free-standing ZrO2 slab (parent phase: polar orthorhombic Pca21, orientation: (100), cation layers: 6), polar axis c, 1×2 cell, bare, doped with 1 La for Zr and 1 F for O per 51 Å² cell, dopants in the middle layers by PBEsol on r2SCAN+rVV10 geometries (remark: not checked against measurements) → La doping energy relative to hexagonal La2O3 and HF as reactants and monoclinic ZrO2 and H2O as products -0.337 eV per La, magnitude of the doping-induced change in the vacuum-level step 0.25 eV